Calculated properties

chalcopyrite cadmium germanium phosphide [I-42d] / r²SCAN-L / E_form: -0.15 eV/atom; vs experiment: formation enthalpy -97.2 kJ/mol